Calculations on monoclinic ScMgCuTe3 in P2_1/m with r2SCAN+rVV10 yield an average partial charge on copper by Bader partitioning of 0.10 e, an average partial charge on magnesium by Bader partitioning of 1.66 e, an average partial charge on scandium by Bader partitioning of 1.68 e and an average partial charge on tellurium by Bader partitioning of -1.14 e.

With DFT-r2SCAN, we obtain for tetragonal Ag4AsSe5 in I4 an average partial charge on silver by Bader partitioning of 0.42 e, an average partial charge on arsenic by Bader partitioning of 0.58 e and an average partial charge on selenium by Bader partitioning of -0.45 e.